First-principles data

At the HSE06 level, a neutral P-on-Si antisite in monoclinic Y4SiPTe2 in P2/m (supercell size: 32 atoms) shows a density of states within about 0.4 eV of the Fermi level of 0.272 states/eV per atom.

At the HSEsol level, the (110) orthorhombic Ca3PbH2 surface in Cmcm (slab thickness = 20.8 Å) shows a computed smallest direct gap of 0.454 eV.

At the rSCAN level, substitutional Bi on the Mg site in rhombohedral magnesium telluride in R-3m (site fraction 1/14) shows a computed widest gap near the Fermi level of 0.651 eV and a computed gap between filled and empty levels of 0.651 eV. When undoped MgTe (phase not stated) is measured, the band gap is 3.5 eV (approximate value).

At the PBEsol level, the (100) orthorhombic MnFe7 surface in Cmmm (slab thickness = 6.9 Å) (remark: doubtful) shows a net moment of 2.39 μB/atom.

According to r2SCAN, the (11-20) hexagonal LiAuC2 surface in P-6m2 (slab thickness = 5.6 Å) has a surface energy of 0.33 J/m2.

At the MS0 level, a neutral Cu-on-Ge antisite in cubic CuAlGe in F-43m (24-atom cell, μi = μi(pure element)) (remark: doubtful: it includes the strain energy of another functional's geometry) shows a defect formation energy of 0.16 eV.

At the PBEsol level, substitutional Ni on the Pd site in cubic Pd2AgSn in Fm-3m (doped with 6.25% nickel) shows a density of states within about 0.4 eV of the Fermi level of 0.384 states/eV per atom.

According to r2SCAN, hexagonal SrRh6GeAs3 in P-6m2 has a lattice constant a of 7.226 Å and a lattice constant c of 3.836 Å.